Relaxed structures from a DFT study of an O vacancy near the interface of SiO2 on the polar faces of Al0.25Ga0.75N

They can include metastable forms and reference structures, such as a clean host or a free molecule. Learned potentials proposed many of the starting structures, and made any amorphous part.

A reaction's end (Al20Ga59H7N75O72Si33, charge +1), relaxed in r2SCAN:
266
Lattice="11.4786 0 0 -0.4415 11.4701 0 0.8757 -0.6175 24.9292" pbc="T T T"
N 8.487 7.189 0.489
N 2.284 8.843 0.458
N 4.618 11.065 0.57
N 9.392 4.163 0.677
N 6.232 4.904 0.743
N 3.288 5.724 0.716
N 0.15 6.45 0.704
N 5.415 7.943 0.676
N 1.023 3.399 0.848
N 10.742 9.569 0.848
N 7.777 10.336 0.827
N 1.865 0.415 0.876
N 10.366 1.139 0.926
N 7.214 1.911 0.861
N 4.118 2.704 0.951
Ga 8.022 5.415 1.249
Ga 10.283 7.718 1.235
Ga 4.088 9.306 1.213
Ga 6.782 0.091 1.34
Ga 3.738 0.852 1.302
Ga 11.142 4.704 1.337
Ga 1.91 7.031 1.272
Ga 7.21 8.527 1.301
Al 1.036 10.069 1.297
Ga 9.002 2.399 1.399
Ga 2.775 3.984 1.427
Al 5.011 6.185 1.374
Al 9.474 10.862 1.436
Al 0.584 1.663 1.463
Ga 5.898 3.178 1.495
N 8.021 5.458 3.237
N 10.264 7.729 3.216
N 7.145 8.495 3.249
N 4.093 9.234 3.217
N 1.088 9.99 3.209
N 6.76 0.097 3.292
N 3.715 0.863 3.28
N 0.614 1.654 3.325
N 8.96 2.415 3.344
N 11.157 4.699 3.282
N 4.994 6.229 3.277
N 1.961 7.021 3.258
N 9.431 10.803 3.309
N 5.895 3.217 3.407
N 2.796 4.009 3.36
Ga 1.939 0.337 3.873
Ga 10.308 1.135 3.923
Ga 4.109 2.664 3.941
Ga 1.019 3.449 3.942
Ga 9.378 4.221 3.918
Al 6.306 4.985 3.918
Al 3.251 5.758 3.911
Ga 0.154 6.488 3.873
Ga 8.498 7.231 3.883
Al 5.411 7.998 3.863
Al 2.371 8.767 3.882
Ga 10.767 9.51 3.864
Ga 7.644 10.283 3.906
Ga 4.56 11.028 3.912
Ga 7.193 1.883 3.956
N 1.924 0.347 5.822
N 6.308 4.981 5.818
N 3.217 5.768 5.818
N 8.501 7.253 5.838
N 5.398 8.036 5.78
N 2.391 8.746 5.814
N 10.759 9.521 5.819
N 10.298 1.126 5.86
N 7.169 1.848 5.893
N 4.097 2.662 5.885
N 0.981 3.459 5.874
N 9.427 4.228 5.867
N 0.177 6.457 5.852
N 7.601 10.317 5.864
N 4.582 11.014 5.884
Ga 0.602 1.637 6.446
Ga 8.953 2.415 6.439
Al 1.915 6.995 6.43
Ga 10.283 7.738 6.435
Ga 1.049 10.037 6.446
Ga 9.403 10.793 6.428
Al 6.748 0.098 6.472
Ga 3.687 0.853 6.468
Ga 5.881 3.195 6.488
Ga 2.764 3.971 6.458
Al 11.168 4.704 6.454
Ga 8.062 5.472 6.513
Ga 4.995 6.255 6.504
Ga 7.16 8.515 6.489
Al 4.126 9.262 6.455
N 11.167 4.67 8.345
N 1.917 6.982 8.346
N 6.744 0.117 8.37
N 3.656 0.898 8.428
N 0.631 1.593 8.388
N 8.941 2.404 8.358
N 2.789 3.932 8.4
N 10.25 7.752 8.38
N 4.161 9.236 8.379
N 1.055 10.098 8.434
N 9.4 10.783 8.373
N 5.847 3.23 8.45
N 8.016 5.449 8.47
N 5.043 6.252 8.504
N 7.117 8.489 8.462
Ga 10.288 1.137 8.911
Al 4.097 2.688 8.941
Ga 0.103 6.467 8.939
Ga 2.378 8.769 8.949
Al 1.936 0.397 9.007
Ga 7.187 1.907 9.033
Ga 1.014 3.393 9.043
Ga 9.394 4.17 9.019
Ga 3.259 5.695 9.046
Ga 10.734 9.52 8.978
Ga 7.615 10.289 8.999
Ga 4.55 11.055 9.018
Al 6.302 4.955 9.132
Ga 8.491 7.241 9.101
Al 5.412 8.01 9.159
N 10.27 1.156 10.811
N 4.056 2.73 10.785
N 9.411 4.093 10.937
N 0.136 6.495 10.864
N 7.657 10.299 10.946
N 1.95 0.409 10.973
N 7.231 1.902 10.997
N 0.968 3.286 11.002
N 3.183 5.736 11.039
N 8.515 7.239 11.048
N 2.343 8.726 10.954
N 10.754 9.55 10.969
N 4.53 11.04 10.987
N 6.298 4.929 11.097
N 5.345 8.077 11.143
Al 1.852 6.965 11.218
Ga 1.054 10.076 11.343
Ga 9.426 10.857 11.331
Ga 3.782 0.987 11.467
Ga 11.181 4.668 11.5
Ga 6.763 0.116 11.591
Al 0.488 1.511 11.576
Al 8.994 2.358 11.57
Ga 5.797 3.085 11.571
Ga 2.722 3.894 11.667
Ga 8.143 5.402 11.663
Ga 10.301 7.732 11.728
Ga 7.209 8.531 11.718
Al 3.996 9.361 11.707
Ga 4.968 6.219 11.808
O 5.079 1.972 13.026
O 11.535 0.676 13.09
O 9.254 1.995 13.249
H 2.775 3.806 13.188
O 11.405 5.117 13.239
H 10.533 7.903 13.234
O 3.211 9.789 13.271
O 6.78 -0.239 13.366
O 8.701 5.238 13.373
O 7.47 8.832 13.511
O 5.02 6.008 13.638
Si 10.204 0.938 14.017
O 8.9 10.988 14.148
Si 10.1 5.195 14.166
Si 7.386 10.298 14.168
Si 5.174 2.257 14.63
O 6.407 3.316 14.825
Si 3.368 9.401 14.842
O 3.651 7.829 14.89
Si 4.297 6.356 15.035
O 3.738 2.792 15.123
O 10.157 3.937 15.175
O 10.15 6.49 15.167
O 3.052 5.327 15.305
O 5.406 0.911 15.516
O 10.749 1.439 15.456
O 6.609 10.259 15.645
O 1.188 3.322 15.658
Si 5.078 10.789 15.7
Si 2.718 3.826 15.827
O 7.819 5.491 15.92
O 2.101 9.603 15.891
Si 11.12 2.941 15.969
Si 7.179 3.981 16.098
Si 9.004 6.594 16.282
O 5.238 6.461 16.38
O 8.707 8.206 16.46
O 11.051 9.59 16.574
O 8.211 2.903 16.713
Si 1.075 9.365 17.148
O 6.028 4.151 17.236
Si 9.581 9.33 17.246
H 3.491 10.523 17.347
O 3.02 3.778 17.397
O 4.467 10.612 17.392
O 10.694 3.014 17.547
O 8.738 10.708 17.451
Si 5.697 5.659 17.733
O 9.539 6.139 17.743
O 1.172 7.929 17.925
Si 9.144 2.895 18.047
O 1.555 10.527 18.227
O 7.01 6.198 18.551
O 6.923 -0.234 18.767
Si 8.524 -0.049 18.767
O 8.909 1.502 18.817
Si 3.172 4.601 18.758
O 4.458 5.59 18.758
O 9.949 8.865 18.759
Si 8.53 5.706 18.937
Si 5.379 -0.434 19.019
O 8.673 4.089 19.047
O 1.876 5.54 18.975
O 4.597 0.944 19.254
Si 1.449 7.06 19.297
Si 1.697 -0.393 19.756
O 3.388 3.435 19.841
O 4.483 9.738 19.855
O 2.134 1.15 19.951
O 2.689 7.795 20.032
Si 9.958 9.792 20.096
O 8.613 10.678 20.106
O 11.181 10.852 20.084
Si 3.579 1.878 20.159
O 9.008 6.416 20.297
O 11.651 6.91 20.298
Si 3.282 9.095 20.774
O 2.133 10.235 20.816
Si 10.246 7.11 21.074
O 10.047 8.709 21.267
O 4.27 1.922 21.604
O 5.82 -0.212 22.038
O 3.656 8.692 22.294
Si 5.246 1.165 22.627
O 10.148 6.483 22.592
O 6.161 8.644 23.131
O 5.356 4.199 23.221
O 1.564 7.308 23.231
O 11.485 4.273 23.274
O 2.757 4.707 23.335
O 6.436 1.945 23.399
O 10.205 1.918 23.371
O 8.781 4.105 23.364
O 7.413 6.269 23.389
O 8.206 -0.552 23.539
O 1.567 0.884 23.488
O 4.684 6.618 23.533
O 8.749 8.346 23.546
Ga 6.022 10.381 23.5
Si 2.686 8.382 23.586
O 10.344 10.364 23.596
Ga 7.021 3.737 23.731
Ga 1.19 5.57 23.682
Si 8.968 6.763 23.679
O 1.968 9.856 23.682
O 4.158 0.577 23.754
Si 10.208 3.463 23.788
Si 4.206 5.084 23.842
Si 6.156 7.247 23.826
Ga 11.294 0.603 23.878
Si 2.711 -0.069 24.048
Si 8.871 9.874 23.984
H 8.051 1.269 24.765
H 1.929 2.769 24.752
H 11.566 9.047 24.756
H 5.095 2.14 24.868

A reaction's end (Al20Ga59H7N75O72Si33, charge +1), relaxed in r2SCAN:
266
Lattice="11.4786 0 0 -0.4415 11.4701 0 0.8757 -0.6175 24.9292" pbc="T T T"
N 2.28 8.843 0.448
N 8.486 7.183 0.492
N 4.609 11.065 0.574
N 9.388 4.162 0.679
N 6.228 4.903 0.742
N 3.281 5.725 0.714
N 0.146 6.451 0.703
N 5.413 7.939 0.675
N 1.018 3.401 0.845
N 10.739 9.569 0.844
N 7.772 10.329 0.832
N 1.863 0.421 0.869
N 10.359 1.138 0.925
N 7.208 1.91 0.86
N 4.115 2.705 0.952
Ga 8.018 5.412 1.247
Ga 10.28 7.718 1.23
Ga 4.081 9.303 1.204
Ga 6.777 0.089 1.334
Ga 3.731 0.854 1.298
Ga 11.137 4.704 1.333
Ga 1.906 7.035 1.263
Ga 7.206 8.521 1.297
Al 1.034 10.073 1.282
Ga 8.996 2.397 1.395
Ga 2.77 3.985 1.422
Al 5.005 6.182 1.369
Al 9.47 10.861 1.43
Al 0.578 1.664 1.454
Ga 5.894 3.177 1.491
N 8.015 5.457 3.236
N 10.258 7.73 3.213
N 7.139 8.493 3.248
N 4.087 9.235 3.213
N 1.082 9.993 3.201
N 6.753 0.098 3.289
N 3.707 0.865 3.28
N 0.608 1.656 3.32
N 8.953 2.417 3.341
N 11.15 4.701 3.28
N 4.987 6.229 3.274
N 1.955 7.023 3.253
N 9.425 10.804 3.305
N 5.888 3.217 3.405
N 2.789 4.011 3.358
Ga 1.931 0.339 3.867
Ga 10.302 1.137 3.913
Ga 4.102 2.666 3.935
Ga 1.012 3.45 3.937
Ga 9.372 4.222 3.913
Al 6.299 4.986 3.912
Al 3.243 5.76 3.905
Ga 0.149 6.49 3.866
Ga 8.493 7.23 3.876
Al 5.403 7.998 3.855
Al 2.364 8.769 3.873
Ga 10.763 9.511 3.854
Ga 7.638 10.283 3.896
Ga 4.553 11.029 3.902
Ga 7.187 1.884 3.952
N 1.914 0.35 5.822
N 6.3 4.983 5.812
N 3.207 5.772 5.815
N 0.17 6.46 5.849
N 8.495 7.252 5.832
N 5.388 8.037 5.774
N 2.381 8.75 5.809
N 10.751 9.523 5.812
N 10.29 1.13 5.851
N 7.161 1.851 5.892
N 4.089 2.665 5.883
N 0.972 3.462 5.871
N 9.419 4.23 5.865
N 7.592 10.32 5.856
N 4.572 11.017 5.877
Ga 0.59 1.642 6.441
Ga 8.948 2.417 6.433
Al 11.159 4.707 6.448
Al 1.905 6.999 6.424
Ga 10.275 7.74 6.425
Al 4.116 9.266 6.442
Ga 1.038 10.039 6.44
Ga 9.396 10.798 6.412
Al 6.737 0.101 6.463
Ga 3.68 0.855 6.461
Ga 5.873 3.199 6.481
Ga 2.755 3.974 6.45
Ga 8.053 5.472 6.506
Ga 4.987 6.256 6.493
Ga 7.153 8.516 6.472
N 11.157 4.677 8.341
N 1.907 6.99 8.346
N 6.726 0.121 8.364
N 3.646 0.902 8.426
N 0.616 1.602 8.387
N 8.936 2.406 8.356
N 5.837 3.238 8.447
N 2.78 3.937 8.397
N 10.24 7.756 8.371
N 7.112 8.489 8.442
N 4.15 9.24 8.367
N 1.039 10.101 8.437
N 9.39 10.791 8.355
N 8.003 5.448 8.468
N 5.034 6.253 8.497
Ga 10.275 1.134 8.916
Al 4.089 2.693 8.933
Ga 0.091 6.473 8.934
Ga 2.372 8.777 8.943
Al 1.922 0.405 8.99
Ga 7.178 1.915 9.018
Ga 1.004 3.402 9.037
Ga 9.385 4.174 9.015
Ga 3.249 5.701 9.034
Ga 10.708 9.526 8.969
Ga 7.609 10.293 8.972
Ga 4.535 11.052 9.014
Al 6.29 4.959 9.133
Ga 8.483 7.24 9.086
Al 5.407 8.015 9.13
N 10.259 1.15 10.821
N 4.049 2.734 10.78
N 9.402 4.102 10.935
N 0.126 6.504 10.86
N 7.641 10.3 10.906
N 1.933 0.416 10.957
N 7.223 1.913 10.977
N 0.964 3.303 10.999
N 3.173 5.75 11.033
N 8.509 7.235 11.032
N 2.335 8.744 10.961
N 10.721 9.556 10.962
N 4.503 11.026 11
N 6.277 4.941 11.123
N 5.345 8.078 11.097
Al 1.84 6.98 11.207
Ga 1.02 10.082 11.284
Ga 3.763 0.988 11.429
Ga 9.391 10.856 11.368
Ga 6.753 0.122 11.549
Ga 11.171 4.68 11.504
Al 0.482 1.531 11.567
Al 8.984 2.365 11.562
Ga 5.791 3.082 11.577
Ga 2.718 3.903 11.66
Ga 8.138 5.409 11.667
Ga 10.286 7.737 11.724
Ga 7.204 8.536 11.673
Al 4.011 9.326 11.72
Ga 4.949 6.255 11.772
O 5.099 1.997 13.033
O 11.578 0.76 13.108
O 9.261 2.038 13.245
H 2.81 3.833 13.182
O 11.383 5.138 13.244
H 10.517 7.904 13.23
O 6.814 -0.192 13.311
O 8.68 5.244 13.386
O 3.355 9.485 13.375
O 7.473 8.843 13.453
O 4.896 6.353 13.645
Si 10.213 0.968 13.99
O 8.932 10.989 13.996
Si 7.387 10.315 14.1
Si 10.081 5.2 14.18
Si 5.206 2.205 14.648
O 6.404 3.309 14.877
Si 3.366 9.483 14.985
O 3.749 2.714 15.137
Si 4.307 6.282 15.111
O 10.167 3.939 15.185
O 10.127 6.492 15.188
O 3.087 5.238 15.303
O 3.389 7.742 15.36
O 5.456 0.86 15.499
O 10.702 1.425 15.464
O 1.192 3.269 15.648
O 6.658 10.242 15.572
Si 2.726 3.728 15.844
O 1.981 9.671 15.856
Si 5.141 10.76 15.88
Si 11.113 2.92 15.974
O 7.837 5.444 15.976
H 2.714 7.576 16.045
Si 7.205 3.928 16.158
Si 9.006 6.573 16.332
O 5.282 6.383 16.401
O 8.675 8.169 16.547
O 10.957 9.618 16.594
O 8.239 2.85 16.764
Si 0.995 9.471 17.169
O 6.058 4.094 17.303
Si 9.514 9.334 17.321
O 3.025 3.749 17.407
O 4.709 10.527 17.415
O 10.727 3.012 17.555
O 8.601 10.658 17.56
Si 5.732 5.598 17.792
O 9.571 6.107 17.778
O 1.217 7.978 17.858
Si 9.192 2.855 18.093
O 1.369 10.604 18.27
O 7.037 6.155 18.597
Si 3.153 4.592 18.764
O 4.46 5.562 18.77
O 9.98 8.899 18.818
Si 5.343 -0.424 18.942
Si 8.477 -0.038 18.898
O 9.031 1.471 18.882
O 1.881 5.583 18.889
O 6.89 -0.02 19.035
Si 8.567 5.67 18.975
O 8.711 4.057 19.083
O 4.467 0.926 19.162
Si 1.459 7.1 19.256
Si 1.636 -0.357 19.82
O 3.325 3.439 19.858
O 4.478 9.782 19.876
O 2.701 7.81 19.997
O 2.079 1.176 20.054
Si 3.555 1.867 20.141
Si 9.951 9.806 20.177
O 8.582 10.643 20.205
O 11.134 10.901 20.23
O 9.037 6.396 20.325
O 11.666 6.927 20.264
Si 3.285 9.121 20.751
O 2.097 10.219 20.813
Si 10.279 7.104 21.086
O 10.07 8.69 21.314
O 4.334 1.929 21.545
O 5.801 -0.228 22.075
O 3.643 8.681 22.273
Si 5.253 1.173 22.616
O 10.175 6.471 22.607
O 6.164 8.64 23.136
O 5.349 4.189 23.227
O 1.547 7.316 23.233
O 11.494 4.256 23.281
O 2.752 4.717 23.329
O 6.449 1.946 23.394
O 10.183 1.914 23.378
O 8.784 4.119 23.369
O 7.416 6.263 23.385
O 1.548 0.89 23.491
O 4.689 6.613 23.529
Ga 6.018 10.375 23.509
O 8.204 -0.558 23.553
O 8.751 8.333 23.554
Si 2.68 8.389 23.566
O 10.339 10.355 23.605
O 4.133 0.636 23.742
Ga 7.021 3.735 23.725
Ga 1.183 5.574 23.678
Si 8.975 6.749 23.678
O 1.978 9.869 23.677
Si 10.206 3.461 23.789
Si 4.202 5.083 23.838
Si 6.159 7.241 23.823
Ga 11.278 0.599 23.87
Si 2.707 -0.051 24.038
Si 8.866 9.862 23.988
H 1.922 2.772 24.749
H 8.044 1.269 24.763
H 11.56 9.046 24.751
H 5.086 2.139 24.868

A reaction's end (Al20Ga59H7N75O72Si33, charge +1), relaxed in r2SCAN:
266
Lattice="11.4786 0 0 -0.4415 11.4701 0 0.8757 -0.6175 24.9292" pbc="T T T"
N 2.277 8.835 0.446
N 8.476 7.175 0.5
N 4.601 11.054 0.573
N 9.38 4.153 0.676
N 6.222 4.892 0.74
N 3.275 5.715 0.711
N 0.138 6.443 0.695
N 5.405 7.928 0.675
N 1.011 3.391 0.841
N 10.732 9.559 0.839
N 7.762 10.319 0.831
N 1.855 0.41 0.862
N 10.353 1.13 0.923
N 7.201 1.9 0.858
N 4.107 2.694 0.949
Ga 8.01 5.402 1.248
Ga 10.272 7.709 1.228
Ga 4.074 9.293 1.205
Ga 6.769 0.08 1.334
Ga 3.722 0.844 1.296
Ga 11.131 4.696 1.326
Ga 1.898 7.025 1.257
Ga 7.197 8.512 1.3
Al 1.027 10.063 1.277
Ga 8.988 2.389 1.391
Ga 2.762 3.975 1.418
Al 4.998 6.171 1.367
Al 9.462 10.852 1.424
Al 0.571 1.655 1.451
Ga 5.886 3.167 1.488
N 8.006 5.447 3.236
N 1.946 7.012 3.248
N 10.249 7.72 3.209
N 7.129 8.483 3.248
N 4.078 9.224 3.213
N 1.073 9.983 3.197
N 6.744 0.088 3.288
N 3.698 0.854 3.277
N 0.6 1.646 3.317
N 8.944 2.407 3.337
N 11.142 4.691 3.275
N 4.979 6.218 3.271
N 9.416 10.794 3.3
N 5.88 3.206 3.403
N 2.781 4 3.354
Ga 10.752 9.501 3.849
Ga 1.922 0.328 3.865
Ga 10.292 1.126 3.907
Ga 4.093 2.655 3.931
Ga 1.004 3.44 3.932
Ga 9.364 4.21 3.909
Al 6.29 4.975 3.91
Al 3.235 5.75 3.9
Ga 0.139 6.48 3.861
Ga 8.484 7.22 3.875
Al 5.395 7.987 3.854
Al 2.354 8.758 3.869
Ga 7.629 10.273 3.894
Ga 4.544 11.019 3.901
Ga 7.179 1.874 3.95
N 1.903 0.339 5.822
N 10.278 1.118 5.845
N 6.29 4.972 5.81
N 3.199 5.76 5.81
N 0.159 6.451 5.843
N 8.484 7.243 5.83
N 5.379 8.025 5.772
N 2.37 8.737 5.805
N 10.737 9.513 5.805
N 7.153 1.841 5.89
N 4.08 2.653 5.878
N 0.964 3.452 5.867
N 9.409 4.218 5.861
N 7.581 10.309 5.853
N 4.561 11.006 5.876
Ga 0.573 1.633 6.435
Ga 8.941 2.405 6.434
Ga 2.748 3.962 6.446
Al 11.148 4.698 6.44
Al 1.895 6.985 6.418
Ga 10.264 7.732 6.423
Al 4.106 9.252 6.436
Ga 1.022 10.024 6.431
Ga 9.384 10.788 6.41
Al 6.729 0.089 6.459
Ga 3.67 0.846 6.455
Ga 5.864 3.188 6.478
Ga 8.044 5.462 6.501
Ga 4.978 6.245 6.493
Ga 7.142 8.506 6.475
N 11.146 4.67 8.331
N 1.897 6.97 8.338
N 6.718 0.109 8.359
N 3.633 0.89 8.426
N 0.595 1.594 8.38
N 8.93 2.395 8.358
N 5.828 3.227 8.444
N 2.775 3.923 8.392
N 10.226 7.75 8.37
N 7.098 8.48 8.447
N 4.137 9.224 8.362
N 1.018 10.081 8.425
N 9.374 10.781 8.351
N 7.996 5.439 8.459
N 5.025 6.241 8.496
Ga 10.259 1.114 8.931
Al 4.083 2.685 8.934
Ga 0.077 6.465 8.926
Ga 2.354 8.758 8.925
Al 1.896 0.385 8.957
Ga 7.17 1.905 9.012
Ga 0.994 3.398 9.021
Ga 9.377 4.168 9.011
Ga 3.242 5.686 9.035
Ga 10.683 9.52 8.979
Ga 7.601 10.283 8.981
Ga 4.53 11.034 8.992
Al 6.288 4.949 9.131
Ga 8.47 7.229 9.084
Al 5.393 8 9.135
N 10.248 1.128 10.84
N 4.049 2.713 10.791
N 11.589 6.498 10.85
N 1.898 0.392 10.912
N 9.398 4.103 10.931
N 2.313 8.722 10.935
N 7.62 10.294 10.912
N 7.222 1.902 10.966
N 0.961 3.309 10.974
N 3.167 5.73 11.035
N 8.495 7.229 11.03
N 10.693 9.555 10.975
N 4.486 11.013 10.987
N 6.286 4.931 11.104
N 5.322 8.068 11.116
Al 1.827 6.956 11.196
Ga 3.707 0.952 11.327
Ga 1 10.06 11.266
Ga 6.73 0.122 11.537
Al 0.486 1.549 11.526
Al 8.979 2.368 11.546
Ga 11.165 4.677 11.506
Ga 9.36 10.847 11.457
Ga 5.8 3.084 11.584
Ga 2.71 3.888 11.669
Ga 8.136 5.404 11.682
Ga 10.273 7.728 11.722
Ga 7.187 8.524 11.664
Al 3.971 9.32 11.693
Ga 4.95 6.22 11.796
O 11.66 0.901 13.122
O 5.222 2.088 13.082
O 9.271 2.11 13.241
H 2.782 3.779 13.189
O 11.415 5.153 13.238
H 10.516 7.895 13.226
O 6.802 -0.216 13.308
O 3.19 9.595 13.31
O 8.726 5.292 13.392
O 7.522 8.851 13.447
O 4.982 6.167 13.637
O 9.013 11.032 13.753
Si 10.268 1.06 13.943
Si 7.474 10.345 14.017
Si 10.124 5.235 14.192
Si 5.297 2.35 14.67
O 6.474 3.453 14.906
Si 3.155 9.239 14.867
Si 4.319 6.313 15.092
O 3.818 2.742 15.178
O 10.221 3.973 15.198
O 10.182 6.527 15.204
O 3.606 7.777 15.193
H 4.413 10.172 15.171
O 3.091 5.256 15.272
O 10.683 1.443 15.457
O 5.664 1.03 15.564
O 6.907 10.38 15.572
O 1.238 3.239 15.65
Si 2.759 3.768 15.839
O 1.976 9.656 15.866
Si 11.152 2.931 15.977
O 7.913 5.496 16.022
Si 5.489 11.004 15.99
Si 7.272 3.995 16.211
O 5.312 6.349 16.391
Si 9.074 6.625 16.362
O 8.719 8.22 16.565
O 10.98 9.661 16.655
O 8.293 2.88 16.785
Si 1.018 9.441 17.212
O 3.051 3.799 17.406
O 6.141 4.12 17.376
Si 9.541 9.368 17.38
O 4.912 10.594 17.41
O 10.776 3.016 17.562
O 8.636 10.698 17.646
Si 5.763 5.635 17.801
O 9.629 6.181 17.818
O 1.154 7.981 17.938
Si 9.244 2.895 18.116
O 1.46 10.594 18.27
O 7.072 6.212 18.604
Si 3.197 4.625 18.768
O 4.497 5.601 18.79
O 9.078 1.526 18.937
O 1.912 5.585 18.944
O 9.978 8.907 18.874
Si 5.424 -0.409 18.989
Si 8.549 0.011 18.994
Si 8.598 5.728 18.991
O 6.959 0.014 19.149
O 8.768 4.113 19.085
O 4.514 0.919 19.16
Si 1.47 7.096 19.297
Si 1.708 -0.342 19.808
O 3.399 3.454 19.844
O 4.526 9.761 19.844
O 2.116 1.205 20.009
O 2.706 7.838 20.021
Si 3.596 1.883 20.123
Si 10.013 9.817 20.227
O 11.213 10.891 20.228
O 11.692 6.896 20.321
O 8.67 10.698 20.295
O 9.047 6.438 20.359
Si 3.327 9.135 20.756
O 2.191 10.284 20.825
Si 10.306 7.108 21.124
O 10.141 8.701 21.362
O 4.349 1.922 21.541
O 5.796 -0.243 22.071
O 3.668 8.693 22.283
Si 5.254 1.16 22.616
O 10.187 6.465 22.639
O 6.169 8.627 23.136
O 5.344 4.175 23.228
O 1.566 7.303 23.22
O 11.494 4.239 23.28
O 2.747 4.702 23.329
O 6.45 1.931 23.396
O 10.175 1.904 23.376
O 8.78 4.107 23.365
O 7.414 6.251 23.39
O 1.542 0.879 23.485
O 4.686 6.601 23.525
Ga 6.009 10.36 23.511
O 8.193 -0.567 23.554
O 8.745 8.325 23.552
Si 2.688 8.382 23.561
O 10.329 10.35 23.611
O 4.128 0.625 23.736
Ga 7.018 3.723 23.724
Ga 1.178 5.565 23.668
Si 8.97 6.742 23.688
O 1.972 9.856 23.672
Si 10.201 3.451 23.786
Si 4.198 5.071 23.835
Si 6.155 7.229 23.823
Ga 11.273 0.593 23.87
Si 2.701 -0.063 24.031
Si 8.856 9.854 23.988
H 1.916 2.763 24.744
H 11.554 9.035 24.747
H 8.035 1.258 24.761
H 5.078 2.128 24.865
